[r2SCAN] tetragonal FeIrAl2 in No. 123, Mössbauer signal from 193Ir nuclei: quadrupole splitting (QS) at the Ir site = 2.31 mm/s, electric field gradient (EFG) V_zz at iridium nuclei = 15.0 ×10²¹ V/m², η of the EFG at Ir = 0.00
[r2SCAN] monoclinic BaAu2(SO4)4 in No. 12, at 600 K: intragrain lattice thermal conductivity along b for a grain size of 100 nm = 1.9 W/m-K
[r2SCAN] trigonal BaBi(PO4)2 in No. 147: distance between the nearest phosphorus and oxygen atoms = 1.52 Å, distance between the nearest bismuth and oxygen atoms = 2.24 Å, distance between the nearest barium and oxygen atoms = 2.95 Å
[r2SCAN] tetragonal HfNi2Pt in No. 123: electric field gradient (EFG) V_zz at platinum nuclei = -12.3 ×10²¹ V/m², η of the EFG at Pt = 0.00
[r2SCAN] monoclinic RuOsTe4 in No. 10: electric field gradient (EFG) V_zz at osmium nuclei = -11.3 ×10²¹ V/m², η of the EFG at Os = 0.52
[r2SCAN+rVV10 with HSE06 band edges] tetragonal Sr4SbAsO in No. 107, N_{O} center, in the growth that favours it most (remark: further charges may be stable): defect formation energy E^f for a mid-gap Fermi level = 0.36 eV
[r2SCAN] orthorhombic MgUB2O7 in No. 57, at 600 K: percentage contribution of four-phonon processes to the scattering of heat-carrying phonons = 15, 100 × κ_C/(κ_P + κ_C) = 26
[HSE06 + spin-orbit coupling] monoclinic Ag2ZnIn2S5 in No. 8: 600 K conductivity-to-relaxation-time ratio (undoped) = 2.8e-05 ×10¹⁸ per Ω m s